Calculations on the (213̄1) face of Sc₃Si₅ (P6̄2m, #189) with r²SCAN yield a surface formation energy of 1.16 J m-2.

Calculations on Zn₂SrN₂ (P3̄m1, #164) with derived from a search for surface states (r2SCAN) yield a semi-local surface gap normalised to the bulk value, Eg,surf/Eg,bulk of 96 %.

With r²SCAN, we obtain for a neutral N vacancy (V_N) in Ti₂Ba₅N₆ (P1̄, #2) a change in total cell magnetization due to one vacancy of 0.97 μ_B.

Calculations on RbNaZnP2O7 (P21/c) with HSE06 yield a calculated Eg^dir of 6.38 eV.

With r²SCAN, we obtain for a neutral C vacancy in Mo2GaC MAX phase (P63/mmc) a change in total cell magnetization due to one vacancy of 0.00 μ_B.

With r2SCAN+U+rVV10, we obtain for Zn2V4O9 (P-1) a largest atomic magnetic moment of 1.41 μ_B, a volume magnetization μ0M of 0.47 T and an energy advantage of parallel spin alignment over the best alternative arrangement of 5 meV per magnetic atom.

With r2SCAN+rVV10, we obtain for Cd4TeSe3 (I-42m) (elements: metals) an energy cost of the most favourable interchange of two atoms of different species of 3.82 eV.

With HSE06, we obtain for wurtz-stannite HgCu₂SiSe₄ a calculated Eg^dir of 1.08 eV, a D_calc of 6.11 g cm⁻³ and an E_hull (compound itself excluded from the hull) of -24 meV/atom. As measured, HgCu2SiSe4 (Pmn21) has a density of 6.248 g/cm³ (wurtz-stannite, 300 K, X-ray).

Calculations on Cd4GeS6 (Cc) with HSE06 yield a calculated Eg^dir of 2.44 eV and a calculated Eg (with SOC) of 2.43 eV. In the lab, it shows a band gap of 2.49 eV (single crystal, direct, photocurrent quantum yield spectra) and a band gap of 2.52 eV.

With the study of adsorption in HSE06 (starting from r2SCAN's structures), we obtain for the (1 1 0) face of AlHg₂CuTe₄ (Pmn2₁, #31) an adsorption energy E_ads of CO calculated with the HSE06 hybrid functional of -0.41 eV.

Calculations on the (0 0 1) face of monoclinic double perovskite NbSmSr₂O₆ with HSE06, as a correction to r2SCAN (remark: from the mean of two faces 1.3 eV apart; 4f levels left out) yield an ionization energy I from DFT-HSE06 of 5.75 eV and an EA (HSE06) of 0.90 eV.

With r²SCAN, we obtain for InRh₅Hf₂ (Pbam, #55) a bulk modulus B0 of 209 GPa.